Computed values

Compound & Symmetry & Functional & Distance to the next valence band [eV] \\
\hline
Tl3TbTm2Se6 & C2/m & r2SCAN+rVV10 & 1.00 \\